Computed values

At the HSE06 (partly with r2SCAN force constants) + T-matrix and Boltzmann transport level, the point defect Pd_C in 3C-SiC (F4̄3m) (1×10²⁰ cm⁻³ of defects in the +2 charge state, neglecting phonon-carrier scattering) (remark: the same calculation in r2SCAN missed its lab check on dopants that give free carriers; the defect's scattering is probably a little low; may not be converged in the phonon mesh; from a small supercell, whose images affect the defect strongly) shows a relative lowering of the 300 K lattice thermal conductivity of 63 % and an excess thermal resistivity at 300 K of 3.1 m K/kW.

According to PBEsol (partly with r2SCAN force constants) + T-matrix and Boltzmann transport, the point defect Znᵢ in diamond (C) (with 1 × 10²⁰ cm⁻³ of charge-neutral defects) (remark: the same calculation in r2SCAN missed its lab check; from a small supercell, whose images affect the defect strongly) has a relative lowering of the 300 K lattice thermal conductivity of 81 % and an excess thermal resistivity at 300 K of 1.9 m K/kW.